Computed values

Compound  Symmetry  Functional  Bulk modulus K [GPa]
Th3GeO4  R-3m  r2SCAN  152
rhombohedral TaTiC₂  R3̄m  r2SCAN  298
LaYScAlO6  P42  r2SCAN  186
tetragonal Ni₂HfSi₂  I4/mmm  PBEsol  190
tetragonal BeCo₂Ta  P4/mmm  PBEsol  222
Ir5Zn2GaAl2  P4/mmm  PBEsol  244
trigonal V₆C₅  -  r2SCAN  251
Hf9HgSn2  P4/mmm  r2SCAN  116
cubic CuCo₃Si₈  Pm3̄m  r2SCAN  181
tau-Co₂₃B₆  -  r2SCAN  232
CoSn-type InNi  -  r2SCAN  118
tetragonal AlFeNa₂O₄  P4₁  r²SCAN+U  77
TaAl  R-3m  r2SCAN  175
cubic MgSc₃O  Pm3̄m  r2SCAN  90
Sc3InO  P63/mmc  r2SCAN  90
orthorhombic Ni₂YSi₂  Pbcm  r2SCAN  145